Computed values

Q: What does DD-PBE0 on HSE06 geometries give for the point defect Wᵢ in ZB GaAs (charge +1, spin 1/2, about C3v symmetry, nucleus: As with 4 Ga at 2.48 to 2.59 Å and 1 W at 2.78 Å, 2.78 Å from the atom with the most spin, mean of 3 alike) (remark: the isotropic part lacks core polarization)?
A: The ⁷⁵As isotropic hyperfine coupling constant a_iso is 0.75 MHz and the ⁷⁵As dipolar hyperfine coupling A_dip (A∥ = A_iso + 2A_dip) is 21.0 MHz.